First-principles data

Compound; Symmetry; Functional; Mean nearest-neighbour (NN) distance of silicon for a coordination number of 3 [angstrom]
La2Fe2Si2C; C2/m; r²SCAN; 2.278